First-principles data

Q: What does r2SCAN+rVV10 give for the reaction SiH4(g) → SiH3* + H* (dissociative adsorption; SiH3 goes to the Ge atom and H to the Si atom) at two neighbouring rebonded atoms at a step's foot (bare Si and bare Ge) on otherwise H-passivated Si(001)-2×1 surface with rebonded SB steps (4.73 nm² slab cell)?
A: The R(Si-Ge) in the transition-state geometry, new bond is 3.14 Å, the R(H-Si) in the transition-state geometry, new bond is 1.80 Å, the d(Si–H) at the TS (bond cleaved) is 1.62 Å and the lower bound on ν‡ (imaginary mode, absolute value) is 75 cm-1.

Task: estimate the r2SCAN+rVV10 result for the reaction SiH2Cl2(g) → SiHCl2* + H* (dissociative adsorption) at the two atoms of one dimer (bare Ge and bare Ge) on H-terminated Ge(001)-(2×1) except at the reaction site (2.56 nm² slab cell).
Answer: R(Si-Ge) in the transition-state geometry, new bond 2.75 Å, R(H-Ge) in the transition-state geometry, new bond 1.74 Å, d(Si–H) at the TS (bond cleaved) 1.64 Å and lower bound on ν‡ (imaginary mode, absolute value) 101 cm-1